{"compound": "tetragonal Au1 Ca1 Cu1 Ge2", "space_group": "#119", "method": "PBEsol", "ρλ product along [001] [10⁻¹⁶ Ω m²]": 10.04, "Poisson's ratio ν_H in the Hill approximation": 0.379, "polycrystalline longitudinal sound velocity [km s⁻¹]": 3.814, "polycrystalline shear wave velocity [km s⁻¹]": 1.684, "Debye temperature from elastic wave velocities [K]": 213.8}
{"compound": "tetragonal Cd2 Ti1", "space_group": "#129", "system": "at the lattice parameters of TiAg₂", "method": "r2SCAN", "ρλ product along [001] [10⁻¹⁶ Ω m²]": 12.98}
{"compound": "rhombohedral Cu1 Hf2 V3", "space_group": "#166", "system": "at the lattice parameters of Hf₂V₃Pt", "method": "PBEsol", "ρλ product along [001] [10⁻¹⁶ Ω m²]": 12.52}
{"compound": "tetragonal O2 Sb1 Sc2", "space_group": "#139", "method": "r2SCAN", "ρλ product along [001] [10⁻¹⁶ Ω m²]": 2970}
{"compound": "BaMgPt2In", "space_group": "I-4m2", "system": "on the lattice of BaMgPt2Al", "method": "PBEsol", "ρλ product along [001] [10⁻¹⁶ Ω m²]": 16.59}
{"compound": "Mg2HfPt3", "space_group": "P4/mmm", "method": "PBEsol", "ρλ product along [001] [10⁻¹⁶ Ω m²]": 35.84}
{"compound": "tetragonal Al3 Pd1 Sr1", "space_group": "#107", "method": "r2SCAN", "ρλ product along [001] [10⁻¹⁶ Ω m²]": 14.41}
{"compound": "hexagonal Al3 Pd2 Y1", "space_group": "#191", "system": "at the lattice parameters of YCu₂Al₃", "method": "PBEsol", "ρλ product along [001] [10⁻¹⁶ Ω m²]": 11.52}